With DD-PBE0 on HSE06 geometries, we obtain for Cl on O's site next to a vacancy of O in monoclinic ZrO2 [P21/c] (charge 0, spin 1/2, on the O site with 3 Zr at a mean 2.09 Å and the O site with 3 Zr at a mean 2.09 Å, about C1 symmetry, nucleus: Zr with 7 O at 2.06 to 2.25 Å, 3.36 Å from the atom with the most spin) (remark: hardly checked against measurements for such a metal; much of the isotropic part may be the PAW potential's error; the isotropic part is numerically unsure by about 3 MHz; the orbital term is left out, and may be large; the isotropic part lacks core polarization) an isotropic hyperfine parameter a for zirconium-91 of -4.73 MHz.